Calculated properties

formula	symmetry	theory	remark	mixing enthalpy with respect to Fm-3m InTe and Fm-3m InN [meV atom⁻¹]
In2TeN	P4/mmm	DFT (LDA)	doubtful: it includes the strain energy of another functional's geometry	807.4
In4Te3N	Pm-3m	DFT-PBEsol	doubtful: the cell and its end members may not have kept one structure	479.9